Computed values

an antiparallel bilayer of HfS2 with its upper layer shifted 1/6 of the cell's long diagonal from AbC CbA stacking (under a vertical pressure of 1 GPa, sites lettered from the bottom, anions in capitals, AbC AcB is at 1/3) was studied in r2SCAN+rVV10 (remark: not checked against measurements), where its stacking energy (enthalpy) referenced to AbC AcB equals 55.73 meV per unit cell, its interlayer gap Δz between the interfacial atomic planes equals 3.214 Å and its potential step (top vacuum minus bottom vacuum) equals 10.4 mV.

Si–Br cleavage of SiH3-Br by F⁻ (in water) (3 further explicit waters, etchant at 1 mol/L, associative path) was studied in ωB97M-V/C-PCM//B3LYP-D4 (remark: this method missed its lab check; rough, as its top isn't a saddle), where its Δ‡G at 25 °C (greatest increase from the reactants or any preceding local minimum) equals 33.8 kJ/mol and its log10 of the reaction rate per bond in 1/s from the Eyring equation at 25 °C with 1 M etchant equals 6.9.

Within r2SCAN-D4//PBE0-D3(BJ), the gas-phase reaction LuF3 → LuF2 + F (remark: not checked against measurements) is found to have a bond dissociation enthalpy, ΔH_298 of 621.2 kJ/mol.

Within scalar-relativistic r2SCAN, an isolated pair of neutral Cr and Cu atoms (lowest electronic state found, spin-unrestricted) is found to have a twice the total spin projection (2S_z) at 0.6 Å of 5, a twice the total spin projection (2S_z) at 0.7 Å of 3, a twice the total spin projection (2S_z) at 0.8 Å of 3, a twice the total spin projection (2S_z) at 0.9 Å of 3, a twice the total spin projection (2S_z) at 1 Å of 3 and a twice the total spin projection (2S_z) at 1.1 Å of 3.

Within rev-vdW-DF2//r2SCAN+rVV10, the reaction Hf(NEtMe)4 → C12H31HfN4* + H* (by C-H scission; Hf(NEtMe)4 = tetrakis(ethylmethylamido)hafnium) at a full inhibitor layer of acetylacetone (enol) (bound by Hacac → C5H7O2* + ½ H2; 2.7 per nm²) on bare Cu(111) surface (1.48 nm² cell) (remark: not checked against measurements; a product has no bond to the surface, and might desorb; the inhibitors move aside, over an unknown barrier) is found to have a reaction energy before product desorption, relative to the separated reactants of 0.37 eV.

gaseous GaMe(OEt)⁻ (anion of: ethoxo(methyl)gallium) was studied in ωB97M-V//ωB97X-D3(BJ), where its ground state multiplicity M equals 1.

The nearest metal to an H on metal at interstitial H (charge -1) in amorphous oxide with a metal composition of In:Ga:Zn = 1:1:2 was studied in HSE06 on r2SCAN geometries (remark: such values missed their lab check; a learned potential made the glass; some sites include a lasting rearrangement of the glass; most sites probably have a lower form), where its site-averaged magnitude of the ⁷¹Ga NMR quadrupolar coupling C_Q (5 such Ga sites) equals 17.5 MHz, its ⁷¹Ga nuclear quadrupole coupling constant C_Q (smallest absolute value, 5 sites with Ga in that position) equals 16.2 MHz, its greatest absolute value of e²qQ/h (C_Q) for ⁷¹Ga among 5 such sites occupied by gallium equals 20.0 MHz and its standard deviation (1σ) of the magnitude of the ⁷¹Ga quadrupolar coupling constant C_Q over 5 sites where that atom is Ga equals 1.6 MHz.

the gas-phase reaction AlF3 + H2O → AlF2(OH) + HF was studied in transition-state theory on ωB97M-V//PBE0-D3(BJ) (remark: not checked against measurements; the saddle lies below the separated products; the barrier from the reactants' complex may be much higher), where its log10 of the rate per molecule in s⁻¹ at a co-reactant partial pressure of 100 Pa and 200 °C equals 2.0, its log10 of the rate per molecule in s⁻¹ at a co-reactant partial pressure of 100 Pa and 300 °C equals 2.3 and its log10 of the rate per molecule in s⁻¹ at a co-reactant partial pressure of 100 Pa and 400 °C equals 2.6.

Within DFT-HSE06, a V_O in a stack of (010) m-HfO2 between W(110) electrodes (6.3 Å from the electrode's outer plane at interface 1, in the monoclinic HfO2, at a site bonded to 3 Hf, 9.4×10¹³ per cm²) (remark: one site in one model) is found to have a defect charge q for the Fermi level at that of the electrode of 1 e, a ΔN_Bader of the electrode due to the defect (positive for electrons gained) of 0.26 and a closest Hf-Hf approach across the vacancy of 3.44 Å.

Within ωB97M-V//PBE0-D3(BJ), the gas-phase reaction CrCp2 + H2O → CrCp(OH) + CpH (remark: not checked against measurements; unsure, as CCSD(T) disagrees; a ground state's spin is unsure) is found to have an enthalpy change of the reaction at 298 K of 92.2 kJ/mol, a Gibbs free energy change of the reaction at 298 K and 1 bar of 76 kJ/mol, a Gibbs free energy change of the reaction at 500 K and 1 bar of 65 kJ/mol and a Gibbs free energy change of the reaction at 700 K and 1 bar of 54 kJ/mol.

Within ωB97M-V//ωB97X-D3(BJ), the gas-phase dissociative electron attachment e⁻ + SeH(iPr) → Se(iPr) + H⁻ (remark: not checked against measurements) is found to have a 0 K thermochemical threshold energy of 2.42 eV.

An O atom (bonded to 1 Ga and 3 Zn; 2.98 Å from the defect) at interstitial H (charge -1; as H on metal; nearest metals Ga at 1.6 Å, In at 2.2 Å, Zn at 2.5 Å, In at 3.4 Å and Ga at 3.5 Å) in amorphous oxide with a metal composition of In:Ga:Zn = 1:1:4 was studied in DFT-r2SCAN (remark: such values missed their lab check; a learned potential made the glass; usually not the lowest form at this charge; includes a lasting rearrangement of the glass), where its oxygen-17 quadrupolar coupling C_Q equals 2.42 MHz and its η (EFG) equals 0.82.

CdMg (space group Pmma, #51) (r2SCAN structure, axes b < a < c) was studied in DFT-r2SCAN, where its specific Sharvin conductance, (001) plane equals 0.524 ×10¹⁵ S/m², its specific Sharvin conductance, (100) plane equals 0.554 ×10¹⁵ S/m², its specific Sharvin conductance, (010) plane equals 0.629 ×10¹⁵ S/m², its specific Sharvin conductance, (110) plane equals 0.626 ×10¹⁵ S/m², its specific Sharvin conductance, (101) plane equals 0.541 ×10¹⁵ S/m² and its specific Sharvin conductance, (011) plane equals 0.595 ×10¹⁵ S/m².

Gd on Si's site in α-quartz SiO2 (space group P3221) (with the pure elements as reservoirs) was studied in r2SCAN with HSE06 band edges (remark: not converged with the cell's size; the guest's 4f shell is frozen; not checked against measurements), where its formation energy for EF in the middle of the band gap equals 1.27 eV and its most stable charge state with the Fermi level at midgap equals -1 e.

The reaction O-H* + HfCl4 → O-HfCl3* + HCl (first ligand exchange) on hydroxylated alpha-Al2O3 (0001) surface with 15.3 bridging OH groups per square nanometre (1.37 nm² cell) was studied in r2SCAN+rVV10 (remark: not checked against measurements), where its E_ads before reaction (negative = bound) equals -2.66 eV and its energy of the separated products relative to the separated reactants, at the best site found equals -1.88 eV.

Within DFT-r2SCAN, DB_As (back bonds to two Ga and one In) near the interface of Al2O3 with (110)-oriented In0.5Ga0.5As (1.1 Å into the In0.5Ga0.5As from interface 2, the lower (110) face of In0.5Ga0.5As against Al2O3, total charge 0, reaction: As• + H2 → As-H + H) (remark: one path at one site in one model; the released atom ends up bonded, not free; the products have a lower arrangement; only H's modes are counted, with one too many at the saddle; not checked against measurements) is found to have a ΔZPE of the forward barrier for H of -0.072 eV, a zero-point vibrational energy (ZPVE) correction to the forward barrier height, deuterium case of -0.051 eV, a zero-point contribution to the barrier of the back reaction with hydrogen of -0.029 eV, a ZPE(transition state) − ZPE(final state) for deuterium of -0.020 eV, a zero-point vibrational energy (ZPVE) correction to the energy of reaction, with H of -0.044 eV and a zero-point energy contribution to ΔE of reaction, with deuterium of -0.031 eV.

Within CCSD(T)//ωB97X-D3(BJ), the gas-phase dissociative electron attachment e⁻ + Zn(MeCp) → Zn + MeCp⁻ (remark: not checked against measurements) is found to have a 0 K thermochemical threshold energy of -0.79 eV.

an additional H atom in a-Pd78Cu6Si16 (in one cell, at the most stable site, with nearby atoms Pd 1.81, Pd 1.81, Pd 1.87, Pd 1.87 Å away) was studied in DFT-r2SCAN (remark: a learned potential made the glass), where its partial charge on hydrogen from Bader analysis equals -0.06 e, its approx. partial volume V_H equals 2.8 Å³ and its maximum host-atom displacement (Pd atom) equals 0.15 Å.

Within r2SCAN on r2SCAN+rVV10 geometries, the adsorbed product of the step Ru(EtCp)2 → C14H17Ru* + H* (Ru(EtCp)2 dissociates at a C-H bond of an ethyl's CH3) on pristine Ir(111) (coverage 0.98 per nm²) (remark: the product may have lower forms) is found to have a work function of the adsorbate-covered surface of 3.88 eV.

(1,3-cyclohexadiene)(p-cymene)ruthenium adsorbed on a full inhibitor layer of (dimethylamino)trimethylsilane (bound by SiMe3(NMe2) → SiC5H14N* + ½ H2; 1.9 per nm²) on bare Ru(0001) (1.57 nm² cell) was studied in transition-state theory on optB88-vdW//r2SCAN+rVV10 (remark: not checked against measurements; with estimated vibrations), where its lg(k_des/s⁻¹), molecular desorption, T = 150 °C equals 11.2 and its lg(k_des/s⁻¹), molecular desorption, T = 250 °C equals 12.7.

gaseous GaMe2(vinyl) (name: dimethyl(vinyl)gallium) was studied in ωB97X-D3(BJ), where its q_Hirshfeld(Ga) equals 0.51 e, its net Hirshfeld charge of each methyl (CH3) ligand equals -0.17 e and its q_Hirshfeld(vinyl) equals -0.17 e.

Within rev-vdW-DF2//r2SCAN+rVV10, the reaction MoO2Cl2 → MoO2Cl* + Cl* at a full inhibitor layer of aniline (bound by aniline + OH* → C6H6N* + H2O; 4.2 per nm²) on amorphous HfO2 with 6.7×10¹⁴ OH/cm² (1.19 nm² cell) (remark: not checked against measurements; an unconfirmed saddle; one patch of a glass that a learned potential made) is found to have an apparent activation energy relative to the separated reactants of 1.09 eV, a reaction barrier from the adsorbed state of 1.44 eV and a ΔE‡ shift of the TS level by the inhibitor (inhibited − uninhibited, best site on each) of 2.44 eV.

Within r2SCAN+rVV10, the etch step (*N)2SiF2 + HF(g) + NH3(g) → (*N)SiF3 + *NH + NH3(g) (HF breaking the Si-N back bond, with NH3 as the proton's relay; once the site has reacted with 1 HF; the site also has a dative bond to *NH2) on (0001) face of beta-Si3N4 carrying 6.0 OH and 6.0 NH groups per square nanometer (1.50 nm² cell) (remark: the surface is metastable, as it has a lower form) is found to have a zero-point contribution to ΔE_rxn from separated reactants to separated products of 0.13 eV.

Within rev-vdW-DF2, H2O adsorbed on Si-terminated MnP-type RhSi(011) (axes b < a < c) is found to have a minimum adsorbate–surface O–Si distance of 2.01 Å and a maximum O–H bond distance in the adsorbate of 0.99 Å.